DFT results

monoclinic Rb2SrZn2S4 (space group C2/m, #12) by LDA -> volume 25 Å³/atom